{"formula": "argutite (germanium dioxide)", "case": "Ir substituting for Ge, charge +1, spin 1, about D2h symmetry, nucleus: Ir with 6 O at 1.92 to 1.93 Å, part of the defect and with the most spin", "xc": "r²SCAN on HSE06 geometries", "remark": "transition-metal guests' couplings missed their lab check; the orbital term is left out, and may be large; the isotropic part lacks core polarization; in a test radical the isotropic part was over 25% off the all-electron value", "axial ¹⁹³Ir hyperfine coupling b (A∥ = a + 2b) [MHz]": 9.12}
{"formula": "ZrSiO4", "sg": "I41/amd", "case": "interstitial Ge, in the lowest form on its migration path", "xc": "DFT-PBEsol", "remark": "depends on the cell's size; a rival form or path lies close; not checked against measurements", "relaxation volume (charge +4, Fermi level at the valence band top) [Å³]": 15.7, "relaxation volume (charge +4, Fermi level at the conduction band bottom) [Å³]": 32.2}